Calculations on Li2TiMoO6 (#123) (at a pressure of 20 GPa) with WC (remark: doubtful) yield a density of states within about 0.2 eV of the Fermi energy of 0.070 states/eV per atom.

With LDA, we obtain for MgLa2WO6 (#148) (+3.6% biaxial strain parallel to (11-20)) a density of states within about 0.2 eV of the Fermi energy of 0.497 states/eV per atom.

Calculations on Pb2BiNbO6 (#123) (at a pressure of 2 GPa) with LDA yield a density of states within about 0.2 eV of the Fermi energy of 0.222 states/eV per atom.

With PBEsol, we obtain for B2 YZn a density of states within about 0.2 eV of the Fermi energy of 1.140 states/eV per atom and a mean Fermi speed of 2.916 10⁵ m/s.